First-principles data

carbon dangling bond back-bonded to three silicon atoms near the interface of SiO$_2$ on the polar basal faces of 4H-SiC (model #4), 0.8 Å into the 4H-SiC from interface 2, the C face, (000-1), of 4H-SiC against SiO2, total charge 0, reaction: C• + H2 → C-H + H
functional: HISS
remark: one path at one site in one model; the products have a lower arrangement; the same calculation in HSE06 missed its lab check
energy of the transition state relative to the final state: 0.31 eV
energy of the final state relative to the initial state: -0.11 eV

H-terminated Si(110) (one H per top-layer Si atom), reaction Si-H* + SiH4 → Si-SiH3* + H2, 1.25 nm² periodic slab, gas held at 10 Pa
functional: transition-state theory on optB88-vdW//r2SCAN+rVV10
remark: r2SCAN+rVV10 missed its lab check on sticking probabilities; a lower path may exist
log10 of the net rate per site in s⁻¹ at 150 °C, ignoring competing reactions: -26.1
log10 of the net rate per site in s⁻¹ at 250 °C, ignoring competing reactions: -20.6
log10 of the net rate per site in s⁻¹ at 350 °C, ignoring competing reactions: -16.9
log10 of the net rate per site in s⁻¹ at 450 °C, ignoring competing reactions: -14.1

amorphous SiO$_2$ with 4.1 OH/nm², reaction O-H* + HfI4 → O-HfI3* + HI at a full inhibitor layer of trimethoxy(propyl)silane (bound by Si(nPr)(OMe)3 + H* → SiC5H13O2* + CH4O; 2.8 per nm²), 1.45 nm² periodic slab, gas held at 10 Pa
functional: transition-state theory on ωB97M-V//r2SCAN+rVV10
remark: not checked against measurements; one patch of a glass that a learned potential made; the slab has a lower form; with estimated vibrations
Arrhenius parameter E$_a$ for the rate constant from the adsorbed state at 250 °C: 1.24 eV
log10 of the forward rate constant from the adsorbed state (s⁻¹) at 250 °C: 1.1
decadic logarithm of the reverse reaction rate constant, k in s⁻¹, at 250 °C: 12.9
decadic logarithm of the reaction probability per incident molecule at 250 °C: -11.9

an interstitial O2 molecule in amorphous In2O3, mean over sites beside voids
functional: HISS
remark: a learned potential made the glass; not checked against measurements, and a related check on crystals missed
defect correlation energy U_eff: 0.31 eV

low-density amorphous InGaZnO$_4$ (5.53 g/cm³) with one O atom replaced by N, original O-site coordination: 1 Ga + 3 In at 1.90, 2.25, 2.25 and 2.32 Å, respectively
functional: DFT-r2SCAN
remark: a learned potential made the glass; not checked against measurements, and a related check on crystals missed; the RPA puts such levels lower in energy; one site in one model
(-/+) charge transition level below the CBM: 0.64 eV

polar orthorhombic (Pca21) Hf0.5Zr0.5O2 with Al on 12.5% of the cation sites and W on 6.25% of the cation sites, stress-free, one quasi-random Hf13Zr13Al4W2O64 cell
functional: DFT (LDA)
remark: not checked against measurements; uncertain, as one strain is very soft
bulk modulus K (VRH): 178 GPa
G$_H$: 94 GPa

180° polarization domain wall on the (100) plane of orthorhombic Hf$_{0.5}$Zr$_{0.5}$O$_2$ (space group No. 29, Pca2_1), with the tetragonal pattern kept and the polar layers in register, cations ordered in planes that alternate along b
functional: DFT-PBEsol
remark: not checked against measurements
domain wall energy density: 214.9 mJ/m²
areal energy barrier for the whole domain wall to move by one step, oxygen not leaving its cation tetrahedron: 100.4 mJ/m²
change in polarization across the wall, with oxygen staying in its cation tetrahedron: 109.1 μC cm⁻²

Ni(iPr-dad)2 adsorbed on Ni/Si-terminated NiSi(111) precovered with 13.0 Si per nm², 1.54 nm² cell, iPr-dad: 1,4-diisopropyl-1,4-diazabutadiene
functional: rev-vdW-DF2
remark: the search may have missed a lower arrangement of the layer
net QTAIM charge on the adsorbate: 0.06 e
work function shift upon adsorption: -0.84 eV
highest adsorbate normal-mode frequency (harmonic approximation): 3079 cm^-1

Co (space group P63/mmc), free-standing 0.64 nm thick (10-10) film, 6 atomic layers, both faces Co-terminated and cut 0.71 Å above the next layer
functional: RPBE on rescaled PBEsol geometries
electronic density of states at the Fermi energy, N(E$_F$): 0.923 states/(eV atom)

Cu on Pd's site in free-standing monolayer PdSe2 (pentagonal)
functional: rev-vdW-DF2
remark: such values missed their lab check
(0/+) charge transition level above the VBM: 0.12 eV
(0/+) charge transition level below the CBM: 1.27 eV
(+1/0) transition level referenced to vacuum: -5.48 eV
(-/0) charge transition level above the VBM: 1.47 eV
(-/0) charge transition level below the CBM: -0.08 eV
(0/-1) transition level referenced to vacuum: -4.13 eV

MeSO3H adsorbed on amorphous Si2N2O with 1.7 NH2, 3.4 OH and 3.4 NH per nm², non-dissociative adsorption, θ = 0.85 nm⁻²
functional: r2SCAN+rVV10
remark: one small patch, and a learned potential made the glass; the surface is metastable, as it has a lower form; at best metastable, as a reacted form is lower in r2SCAN+rVV10
surface preparation energy (distortion to the adsorption geometry): 0.18 eV
E$_{def}$(adsorbate): 0.15 eV
adsorbate-slab interaction energy, excluding deformation energies: -1.48 eV
ΔE$_c$,nl on adsorption (nonlocal dispersion term): -0.24 eV

Li$_2$AuIn (space group F-43m, cubic), r2SCAN-relaxed structure
functional: DFT-HSE06
ρ₀λ product (constant mean free path approximation): 9.75 ×10⁻¹⁶ Ω m²